crystal & space group & case & functional & remark & result \\
\hline
the gas-phase dissociative ionization e⁻ + Rh(CO)(NO) → Rh(NO)⁺ + CO + 2 e⁻ & - & - & CCSD(T)//ωB97X-D3(BJ) & not checked against measurements; some of this molecule's thresholds have a large triples correction; spin-contaminated & thermochemical reaction threshold ΔE(0 K) 10.03 eV \\
CO adsorbed on Al-terminated RuAl(100) & - & - & detailed balance with unit sticking on rev-vdW-DF2 & this method missed its lab check on binding energies & log10 of the rate constant for desorption in s⁻¹ at 200 °C 6.7; log10 of the rate constant for desorption in s⁻¹ at 300 °C 8.2; log10 of the rate constant for desorption in s⁻¹ at 400 °C 9.2 \\
cod/Cu(111) & - & 1.41 nm² cell, cod: 1,5-cyclooctadiene & RPBE//rev-vdW-DF2 & not checked against measurements & average adsorption energy per adsorbate at a coverage of 0.7 nm⁻² (negative if bound) 0.44 eV \\
Gd,Ta co-doped antipolar orthorhombic Pbca HfO₂ with 3.12% Gd and 3.12% Ta on the cation sites & - & σ = 0, single SQS configuration, Hf₃₀GdTaO₆₄ & DFT (LDA) & not checked against measurements; 4f levels left out & calculated band gap (counting any defect levels) 3.8 eV \\
gaseous NiMe & - & name: methylnickel & ωB97M-V//ωB97X-D3(BJ) & not checked against measurements & IP_vert 8.11 eV; adiabatic ionization energy (AIE) 8.09 eV; vertical electron affinity EA_v 0.31 eV \\
gas-phase ligand exchange IrCp(CO)2 + Al(CH3)3 → Ir(CH3)(CO)2 + Al(CH3)2Cp & - & - & r2SCAN-D4//ωB97X-D3(BJ) & not checked against measurements; one step's saddle wasn't found in DFT & ΔH_TS (298 K, singlet, step 1 of 2, vs. separated reactants) 88.9 kJ/mol \\
monoclinic HfO2 & P21/c & Si on Hf's site next to a vacancy of O, charge +2, at a 3-fold site of O and a 4-fold site of O, C1 symmetry, local vibrational mode: the 2nd highest of 2 & HSE06 at r2SCAN's lattice & its lab check passed, but had no case like this; may lie within the host's longitudinal optical band & vibrational frequency in the harmonic approximation 852 cm^-1 \\
cleavage of the Ge–Si bond by NH₃ in water for the Ge(SiH₃)(OH)₂-SiH₃ cluster model of SiGe & - & 3 additional explicit water molecules, 1 M etchant, direct pathway without adduct formation & LC-ωPBE-D3(BJ)/SMD//B3LYP-D4 & this method missed its lab check; no saddle was found, so a constrained structure stands in for it & Gibbs free energy change from the isolated reactants to the first transition state, where the germanium–nitrogen bond forms and the germanium–silicon bond breaks, at 25 °C 151.6 kJ/mol \\
gaseous NiCl2(thf) & - & name: dichloro(tetrahydrofuran)nickel & B2GP-PLYP-D3(BJ)//ωB97X-D3(BJ) & the singlet is spin-contaminated, so the true gap is probably about twice this & singlet energy relative to the triplet (without ZPE) 0.68 eV \\
amorphous In-Ga-Zn-O (In:Ga:Zn = 4:2:3) & - & O atom (bonded to 2 In, 1 Ga and 1 Zn; 2.53 Å from the defect) at interstitial H (charge -1; as H on metal; nearest metals Zn at 1.7 Å, In at 2.0 Å, Ga at 2.5 Å, Zn at 3.0 Å and In at 3.1 Å) & DFT-r2SCAN & such values missed their lab check; a learned potential made the glass; usually not the lowest form at this charge; includes a lasting rearrangement of the glass & ¹⁷O quadrupolar coupling constant C_Q 3.08 MHz; EFG asymmetry parameter η 0.72 \\
the reaction AlH2(EtCp)* → AlH2* + (EtCp)* on Al/Co-terminated CoAl(110) & - & - & RPBE//rev-vdW-DF2 & this method puts whole depositions too far uphill & reaction energy with each species adsorbed separately -0.21 eV \\
amorphous In-Ga-Zn-O (In:Ga:Zn = 1:3:6) & - & O atom (bonded to 2 Ga and 2 Zn; to 2 Ga and 1 Zn without the defect; 3.62 Å from the defect) at interstitial H (charge -1; as H on metal; nearest metals Ga at 1.7 Å, Zn at 1.8 Å, Ga at 2.2 Å, Ga at 2.6 Å and In at 3.5 Å) & DFT-r2SCAN & such values missed their lab check; a learned potential made the glass; usually not the lowest form at this charge & ¹⁷O quadrupolar coupling constant C_Q -4.19 MHz; EFG asymmetry parameter η 0.69 \\
otherwise H-covered 4H-SiC(000-1) & - & reaction NH2* → NH* + H* (decomposition of an adsorbed fragment; the group's H moves to a surface C atom that is two bonds from its site) at two neighbouring top atoms (C-NH2 and bare C), 0.98 nm² cell & transition-state theory on HSE06-D3(BJ)//r2SCAN+rVV10 with a CCSD(T) cluster correction & r2SCAN+rVV10 missed its lab check on barriers & lg(k/s⁻¹) at 1100 °C 8.1; lg(k/s⁻¹) at 1350 °C 8.9; lg(k/s⁻¹) at 1600 °C 9.4 \\
adsorbed tungsten cluster of 3 atoms on single-layer WSe₂ & - & no reaction with the surface & rev-vdW-DF2 & the same calculation in r2SCAN+rVV10 missed its lab check & energy of the heaped or upright form less the flat-lying form 0.14 eV \\
neutral Si–O bond hydrolysis in Si(OH)₂F–OSi(OH)₃ (SiO₂ cluster model) in water & - & extra explicit H2O: 3, medium: pure water, mechanism: associative & ωB97M-V/SMD//B3LYP-D4 & this method missed its lab check & gas-phase electronic energy component of the Gibbs free energy of activation at 25 °C -24.4 kJ/mol; implicit solvation term in ΔG‡ (25 °C) -0.5 kJ/mol; zero-point energy contribution to the Gibbs free energy of activation at 25 °C 19.7 kJ/mol; thermal contribution to the activation enthalpy (excluding zero-point energy) at 25 °C -8.2 kJ/mol; entropic contribution (−TΔS‡) to the Gibbs free energy of activation at 25 °C 64.2 kJ/mol \\
substitutional Ga on the Rh site 3.3 Å below the Si-terminated (011) surface of MnP-type RhSi & - & crystal axes b, a, c in order of increasing length & r2SCAN+rVV10 on rescaled rev-vdW-DF2 geometries & the same calculation in rev-vdW-DF2 missed its lab check on pure metals; a whole plane shifted sideways, so it may depend on the slab's size & ΔE_sub (Ga from GaH₃(g) − 3/2 H₂(g), Rh to Rh(s)) 0.59 eV \\